Calculated properties

compound; symmetry; method; result
FeHf₅Te₃; Pnma, #62; r²SCAN; "unsigned on-site spin magnetic moment (Fe, w/ SOC) 1.53 Bohr magnetons; total spin moment M_spin with spin–orbit coupling (SOC) 1.08 μB per formula unit"
Pd9Cu2Te; P4/mmm; r²SCAN; "unsigned on-site spin magnetic moment (Pd, w/ SOC) 0.06 Bohr magnetons; total spin moment M_spin with spin–orbit coupling (SOC) 0.55 μB per formula unit"
As₂EuHfO₈; C2, #5; r²SCAN; unsigned on-site spin magnetic moment (Eu, w/ SOC) 6.74 Bohr magnetons
Co₂Hf₂Sn; Cmmm, #65; r²SCAN; unsigned on-site spin magnetic moment (Co, w/ SOC) 0.95 Bohr magnetons